| formula | system | theory | remark | result |
|---|---|---|---|---|
| bare Ir(111) | C atom (bonded to H and 2 C, and to Ir of the surface; C-C 1.44 to 1.48 Å, C-surface Ir 2.23 Å) of intact adsorbed RuCp2, coverage 0.98 per nm² | r²SCAN ΔSCF on r²SCAN+rVV10 geometries | its lab check passed, but had no case like this; partly dissociated, with a bond stretched by over 18%; at best metastable, as a reacted form is lower | C 1s core-level binding energy relative to E_F (calibrated against one experimental peak) 284.18 eV |
| 4H-SiC (11-20), clean | C atom (in C2H3O2; bonded to 3 H and C) of reacted acetic acid (split into C2H3O2 (on C and Si) and H (on C)), 0.93 nm⁻² coverage | r²SCAN ΔSCF on r²SCAN+rVV10 geometries | other products may be lower | BE(C 1s) relative to E_vac of the surface prior to adsorption (single-line experimental calibration) 289.77 eV; binding energy offset of the carbon 1s photoemission peak from the substrate's own peak 1.97 eV; C 1s CLS in the initial-state approximation, relative to the substrate peak 0.20 eV; C 1s final-state shift vs. the substrate line 1.77 eV |
| α-cristobalite SiO2(101) with 4.9 single silanols per nm² | C atom (in a molecule with no bond to the surface; bonded to 2 H and 2 C; one of 5 alike) of intact adsorbed (1,5-cyclooctadiene)(ethylcyclopentadienyl)iridium, coverage 0.61 per nm² | r²SCAN ΔSCF on r²SCAN+rVV10 geometries | its lab check passed, but had no case like this | BE(C 1s) relative to E_vac of the surface prior to adsorption (single-line experimental calibration) 290.01 eV |
| bare (110) surface of rutile TiO2 | C atom (in C5HF6O2; bonded to 3 F and C; one of 2 alike) of reacted hexafluoroacetylacetone (enol) (split into C5HF6O2 (on Ti) and H (on O)), 0.87 nm⁻² coverage | PBEsol ΔSCF on r²SCAN+rVV10 geometries | its lab check passed, but had no case like this; other products may be lower | BE(C 1s) relative to E_vac of the surface prior to adsorption (single-line experimental calibration) 297.63 eV |
| bare Cu(111) | C atom (in C8H13Pt; bonded to H, 2 C and Pt; one of 4 alike) of the adsorbed product of the step Pt(MeCp)Me3 → Pt(MeCp)Me2* + Me*, coverage 1.14 per nm² | r²SCAN ΔSCF on r²SCAN+rVV10 geometries | its lab check passed, but had no case like this; the product may have lower forms; the hole is probably overscreened in this small cell; a charge-transfer final state, so the main line may lie higher | C 1s core-level binding energy relative to E_F (calibrated against one experimental peak) 284.52 eV |
| hydroxylated (0001) slab of wurtzite ZnO (bridging OH: 5.6 nm⁻²) | C atom (bonded to 2 H and C, and to Zn of the surface) of intact adsorbed C2H4, 0.92 nm⁻² coverage | HSE06 ΔSCF on r²SCAN+rVV10 geometries | the slab has an unscreened polarization field; the slab's own field lowers the top's lines by roughly 0.2 eV against the substrate's; a bond of the surface opens | BE(C 1s) relative to E_vac of the surface prior to adsorption (single-line experimental calibration) 286.50 eV |
| clean (0001) surface of cobalt | C atom (bonded to 2 H, C and Ga; C-C 1.53 Å, C-Ga 2.05 Å; one of 2 alike) of intact adsorbed GaEt3, 1.19 nm⁻² coverage | PBEsol ΔSCF on r²SCAN+rVV10 geometries | its lab check passed, but had no case like this; at best metastable, as a reacted form is lower | C 1s core-level binding energy relative to E_F (calibrated against one experimental peak) 283.27 eV |
| fluorinated monoclinic HfO2(-111), with 18.3 F per nm² | C atom (in CH4, which has no bond to the surface; bonded to 4 H) of reacted AlHMe2 (split into CH3Al (on F) and CH4 (with no bond to the surface)), coverage 0.76 per nm² | r²SCAN ΔSCF on r²SCAN+rVV10 geometries | its lab check passed, but had no case like this; the surface is metastable, as it has a lower form; other products may be lower | BE(C 1s) relative to E_vac of the surface prior to adsorption (single-line experimental calibration) 290.76 eV |
| Ru(0001)-(2×2) with 0.25 ML of O in hcp sites | C atom (in a molecule with no bond to the surface; bonded to 3 H and Si; C-Si 1.86 Å; one of 2 alike) of intact adsorbed SiMe3(OEt), 0.99 nm⁻² coverage | PBEsol ΔSCF on r²SCAN+rVV10 geometries | its lab check passed, but had no case like this; the hole is probably overscreened in this small cell | C 1s core-level binding energy relative to E_F (calibrated against one experimental peak) 284.42 eV |
| bare Ta(110) | C atom (bonded to 3 H and Si; one of 3 alike) of intact adsorbed SiMe3Cl, coverage 0.81 per nm² | RPBE ΔSCF on r²SCAN+rVV10 geometries | its lab check passed, but had no case like this; at best metastable, as a reacted form is lower; the hole is probably overscreened in this small cell; a charge-transfer final state, so the main line may lie higher | C 1s core-level binding energy relative to E_F (calibrated against one experimental peak) 285.10 eV |
| β-Si3N4(0001) with 6.0 F and 6.0 NH per nm² | C atom (in C2H6N; bonded to 3 H and N; one of 2 alike) of reacted Zr(NMe2)4 (split into C6H18FN3Zr (with F from the slab, with no bond to the surface) and C2H6N (on Si)), coverage 0.67 per nm² | HSE06 ΔSCF on r²SCAN+rVV10 geometries | its lab check passed, but had no case like this; other products may be lower | BE(C 1s) relative to E_vac of the surface prior to adsorption (single-line experimental calibration) 290.84 eV |
| pristine AlN(10-10) | C atom (in C2H6N; bonded to 3 H and N; C-N 1.45 Å) of reacted HfCp(NMe2)3 (split into C9H17HfN2 (on Al and N) and C2H6N (on Al)), 0.59 nm⁻² coverage | PBEsol ΔSCF on r²SCAN+rVV10 geometries | its lab check passed, but had no case like this; other products may be lower | BE(C 1s) relative to E_vac of the surface prior to adsorption (single-line experimental calibration) 289.94 eV |
| a-Al2O3 with OH coverage of 7.2 nm⁻² | C atom (in C16H41HfN4; bonded to 3 H and C; one of 8 alike) of reacted Hf(NEt2)4 (turned into C16H41HfN4 (with H from the slab, on O)), 0.45 nm⁻² coverage | r²SCAN ΔSCF on r²SCAN+rVV10 geometries | its lab check passed, but had no case like this; one small patch, and a learned potential made the glass; the surface is metastable, as it has a lower form; other products may be lower | BE(C 1s) relative to E_vac of the surface prior to adsorption (single-line experimental calibration) 289.85 eV |
| clean (111) surface of platinum | C atom (in C9H15Pt; bonded to H, 2 C and Pt, and to Pt of the surface; one of 2 alike) of the adsorbed product of the step Pt(MeCp)Me3 → C9H15Pt* + H* (Pt(MeCp)Me3 dissociates at a C-H bond of the ring's methyl), 0.94 nm⁻² coverage | RPBE ΔSCF on r²SCAN+rVV10 geometries | its lab check passed, but had no case like this; the program warned about the relaxation's electronic state; the product may have lower forms | C 1s core-level binding energy relative to E_F (calibrated against one experimental peak) 284.48 eV |
| pristine TiN(100) | C atom (in C5H5Ni; bonded to H, 2 C and Ni; one of 5 alike) of reacted NiCp2 (split into C5H5Ni (on N) and C5H5 (on Ti)), 0.86 nm⁻² coverage | r²SCAN ΔSCF on r²SCAN+rVV10 geometries | its lab check passed, but had no case like this; other products may be lower | C 1s core-level binding energy relative to E_F (calibrated against one experimental peak) 284.89 eV |
| bare (010) β-Ga2O3 | C atom (bonded to 3 H and Si; one of 3 alike) of intact adsorbed SiMe3(NMe2), 0.73 nm⁻² coverage | r²SCAN ΔSCF on r²SCAN+rVV10 geometries | its lab check passed, but had no case like this; the surface is metastable, as it has a lower form | BE(C 1s) relative to E_vac of the surface prior to adsorption (single-line experimental calibration) 290.10 eV |
| bare θ-TaN(0001), ending in Ta | C atom (in C2H3O; bonded to O and C, and to 3 Ta of the surface) of reacted acetic acid (split into C2H3O (on Ta), O (on Ta) and H (on Ta)), 1.12 nm⁻² coverage | RPBE ΔSCF on r²SCAN+rVV10 geometries | its lab check passed, but had no case like this; the surface is metastable, as it has a lower form; other products may be lower | C 1s core-level binding energy relative to E_F (calibrated against one experimental peak) 284.95 eV |
| Si0.5Ge0.5(100)-(2×1):Cl with one Cl per dimer atom | C atom (in CH3AlCl; bonded to 3 H and Al) of reacted AlMe2Cl (split into CH3AlCl2 (with Cl from the slab, on Cl) and CH3 (on Si)), 0.82 nm⁻² coverage | r²SCAN ΔSCF on r²SCAN+rVV10 geometries | its lab check passed, but had no case like this; one random arrangement of the alloy; other products may be lower | BE(C 1s) relative to E_vac of the surface prior to adsorption (single-line experimental calibration) 288.65 eV |
| clean (-111)-oriented monoclinic ZrO2 surface | C atom (in C3H9Si; bonded to 3 H and Si; one of 3 alike) of reacted SiMe3F (split into C3H9Si (on O) and F (on Zr)), 0.75 nm⁻² coverage | PBEsol ΔSCF on r²SCAN+rVV10 geometries | its lab check passed, but had no case like this; other products may be lower | BE(C 1s) relative to E_vac of the surface prior to adsorption (single-line experimental calibration) 289.20 eV |
| bare W(110) | C atom (bonded to H and 2 C, and to 2 W of the surface) of intact adsorbed tricarbonyl(1,3-cyclohexadiene)ruthenium, coverage 0.88 per nm² | RPBE ΔSCF on r²SCAN+rVV10 geometries | its lab check passed, but had no case like this; partly dissociated, with a bond stretched by over 18% | C 1s core-level binding energy relative to E_F (calibrated against one experimental peak) 284.48 eV |
| bare, unpassivated NiSi(010) (space group No. 62, Pnma setting, b shortest) | C atom (bonded to H and 2 C) of intact adsorbed CpH, 0.89 nm⁻² coverage | RPBE ΔSCF on r²SCAN+rVV10 geometries | its lab check passed, but had no case like this; the thin slab distorts; the surface is metastable, as it has a lower form | C 1s core-level binding energy relative to E_F (calibrated against one experimental peak) 283.99 eV |
| clean (111) surface of palladium | C atom (in C6H18N3Ti; bonded to 3 H and N; one of 6 alike) of the adsorbed product of the step Ti(NMe2)4 → Ti(NMe2)3* + NMe2*, 0.95 nm⁻² coverage | PBEsol ΔSCF on r²SCAN+rVV10 geometries | its lab check passed, but had no case like this; the product may have lower forms | C 1s core-level binding energy relative to E_F (calibrated against one experimental peak) 285.18 eV |
| pristine GaN(10-10) | C atom (bonded to 3 H and C; one of 2 alike) of intact adsorbed AlMe2(OiPr), 1.01 nm⁻² coverage | r²SCAN ΔSCF on r²SCAN+rVV10 geometries | its lab check passed, but had no case like this; at best metastable, as a reacted form is lower | BE(C 1s) relative to E_vac of the surface prior to adsorption (single-line experimental calibration) 289.50 eV |
| clean (111) surface of rhodium | C atom (bonded to H and 2 C, and to Rh of the surface; one of 4 alike) of intact adsorbed CpH, 1.01 nm⁻² coverage | RPBE ΔSCF on r²SCAN+rVV10 geometries | its lab check passed, but had no case like this | C 1s core-level binding energy relative to E_F (calibrated against one experimental peak) 283.76 eV |